{"compound": "TaCrCN", "space_group": "No. 160", "method": "SCAN", "mean Fermi velocity [10⁵ m/s]": 6.121, "largest spin moment on one atom [μB]": 2.330}
{"compound": "In2V2O3S3", "space_group": "C2", "system": "no spin", "method": "PBE", "lattice constant a [Å]": 10.54, "lattice constant b [Å]": 5.805, "lattice constant c [Å]": 6.228, "density [g/cm³]": 4.734, "mean distance to the nearest neighbour [Å]": 2.127}
{"compound": "BaPbPI", "space_group": "No. 25", "method": "PBE", "volume [Å³ per atom]": 49.1}
{"compound": "ordered W₀.₂₅Mo₀.₇₅Te₂", "space_group": "No. 187", "method": "rev-vdW-DF2", "density [g/cm³]": 8.136, "mean distance to the nearest neighbour [Å]": 2.733, "lattice constant a [Å]": 3.534, "lattice constant c [Å]": 28.16, "mean distance from the Te site to its 3 nearest neighbours [Å]": 2.733}
{"compound": "ordered Hf₀.₅Ti₀.₅O₂", "space_group": "No. 109", "system": "biaxial ε_∥ = +0.75%, (001) plane", "method": "TPSS", "mean electron effective mass [electron masses]": 1.35}
{"compound": "Mn5FeSn2", "space_group": "Amm2", "system": "+2.4% biaxial strain in the (010) plane", "method": "LDA", "net magnetic moment [μB per atom]": 1.65}
{"compound": "Cu₂InGaO₄", "space_group": "No. 187", "system": "under uniaxial strain of -0.75% in the [0001] direction", "method": "PBE", "mean transverse strain [%]": 0.294}
{"compound": "VCuI₂F", "space_group": "No. 12", "method": "r2SCAN", "largest spin moment on one atom [μB]": 2.073}